DFT results

| Crystal | Theory | Remark | Activation energy from the adsorbed reactant [eV] |
|---|---|---|---|
| CCO* → CO* + C* on Ru(10-11) | optB88-vdW//rev-vdW-DF2 | the same calculation in rev-vdW-DF2 missed its lab check | 0.61 |